Calculated properties

1. gallium monoarsenide, V_As-V_Ga associate, global-minimum configuration found for each charge state: HSE06 hybrid DFT hydrostatic strain-induced shift in formation energy for charge state q = +1 at ΔV/V = -1.5%, with EF at the valence band maximum 18 meV, hydrostatic strain-induced shift in formation energy for charge state q = +1 at ΔV/V = +1.5%, with EF at the valence band maximum -40 meV, formation energy shift for q = +1 at EF = EV under -2% in-plane biaxial strain on (001), energetically preferred orientation -48 meV, formation energy shift for q = +1 at EF = EV under +2% in-plane biaxial strain on (001), energetically preferred orientation -29 meV, change in defect formation energy at -1% strain under uniaxial stress along [110] for charge state +1, most favorable orientation, Fermi level at the VBM 33 meV, change in defect formation energy at +1% strain under uniaxial stress along [110] for charge state +1, most favorable orientation, Fermi level at the VBM -21 meV
2. gallium mononitride, Agᵢ, global-minimum configuration found for each charge state: HSE06 hybrid DFT (remark: not checked against measurements) hydrostatic strain-induced shift in formation energy for charge state q = +1 at ΔV/V = -1.5%, with EF at the valence band maximum 368 meV, hydrostatic strain-induced shift in formation energy for charge state q = +1 at ΔV/V = +1.5%, with EF at the valence band maximum -354 meV, formation energy at -2% (001) biaxial strain relative to the unstrained crystal, charge state +1, Fermi level at the valence band maximum 650 meV, formation energy at +2% (001) biaxial strain relative to the unstrained crystal, charge state +1, Fermi level at the valence band maximum -521 meV, change in defect formation energy at -1% strain under uniaxial stress along [100] for charge state +1, most favorable orientation, Fermi level at the VBM 136 meV, change in defect formation energy at +1% strain under uniaxial stress along [100] for charge state +1, most favorable orientation, Fermi level at the VBM -82 meV
3. bixbyite diindium trioxide (Ia3̄, No. 206), W_In-V_In associate, global-minimum configuration found for each charge state: HSE06 hybrid DFT (remark: not checked against measurements) ΔEf (q = 0) at a hydrostatic volume change ΔV/V0 = -1.5% -5 meV, ΔEf (q = 0) at a hydrostatic volume change ΔV/V0 = +1.5% -15 meV, formation energy relative to the unstrained crystal at -2% biaxial strain in the (001) plane, most stable orientation, defect charge 0 -100 meV, formation energy relative to the unstrained crystal at +2% biaxial strain in the (001) plane, most stable orientation, defect charge 0 -147 meV, E_form(ε = -1%) − E_form(ε = 0), uniaxial σ ∥ [110], q = 0, lowest-energy orientation -37 meV, E_form(ε = +1%) − E_form(ε = 0), uniaxial σ ∥ [110], q = 0, lowest-energy orientation -23 meV
4. wurtzite AlN (P63mc), Mg on Al's site next to interstitial H, in its lowest form at each charge: HSE06 hybrid DFT (remark: not checked against measurements) hydrostatic strain-induced shift in formation energy for charge state q = +1 at ΔV/V = -1.5%, with EF at the valence band maximum 147 meV, hydrostatic strain-induced shift in formation energy for charge state q = +1 at ΔV/V = +1.5%, with EF at the valence band maximum -147 meV, formation energy at -2% (001) biaxial strain relative to the unstrained crystal, charge state +1, Fermi level at the valence band maximum 202 meV, formation energy at +2% (001) biaxial strain relative to the unstrained crystal, charge state +1, Fermi level at the valence band maximum -215 meV, change in defect formation energy at -1% strain under uniaxial stress along [100] for charge state +1, most favorable orientation, Fermi level at the VBM 18 meV, change in defect formation energy at +1% strain under uniaxial stress along [100] for charge state +1, most favorable orientation, Fermi level at the VBM -61 meV